Computed values

TASK predicts that ordered Hg0.5Cd0.5I2 (#115) has a calculated energy difference ΔEg between the smallest direct and fundamental band gaps in TASK of 0.00 eV. TASK predicts that MgZn2O3 (Cmc21) has a calculated energy difference ΔEg between the smallest direct and fundamental band gaps in TASK of 0.00 eV. TASK gives InS (#71) a calculated energy difference ΔEg between the smallest direct and fundamental band gaps in TASK of 0.15 eV. TASK predicts that ordered Na0.5Li0.5BC (#194) has a calculated energy difference ΔEg between the smallest direct and fundamental band gaps in TASK of 0.44 eV. TASK gives 2H delafossite AlAuO2 a calculated energy difference ΔEg between the smallest direct and fundamental band gaps in TASK of 1.32 eV. TASK gives AlN (#225) a calculated energy difference ΔEg between the smallest direct and fundamental band gaps in TASK of 0.98 eV. TASK gives GaAlSi4As2 (P63mc) a calculated energy difference ΔEg between the smallest direct and fundamental band gaps in TASK of 0.68 eV. TASK gives AgAsGa2S2 (#186) a calculated energy difference ΔEg between the smallest direct and fundamental band gaps in TASK of 0.00 eV. TASK predicts that AsGaInLiS2 (#44) has a calculated energy difference ΔEg between the smallest direct and fundamental band gaps in TASK of 0.00 eV. TASK gives BCLi (#194) a calculated energy difference ΔEg between the smallest direct and fundamental band gaps in TASK of 0.77 eV. TASK gives rock-salt BaTe a calculated energy difference ΔEg between the smallest direct and fundamental band gaps in TASK of 0.35 eV. TASK predicts that Ba3HfO9Ti2 (#164) has a calculated energy difference ΔEg between the smallest direct and fundamental band gaps in TASK of 0.14 eV. TASK gives LiO2Ta (#194) a calculated energy difference ΔEg between the smallest direct and fundamental band gaps in TASK of 0.00 eV. TASK gives AuAlS2 (I-42d) a calculated energy difference ΔEg between the smallest direct and fundamental band gaps in TASK of 0.00 eV. TASK predicts that HfPt2S6 (#156) has a calculated energy difference ΔEg between the smallest direct and fundamental band gaps in TASK of 0.57 eV. TASK predicts that AgAlGeSe4 (I-4) has a calculated energy difference ΔEg between the smallest direct and fundamental band gaps in TASK of 0.30 eV.